DFT results

monoclinic ZnK2Br4 (#4) by r2SCAN+rVV10 -> computed nonpolar reference bandgap 4.27 eV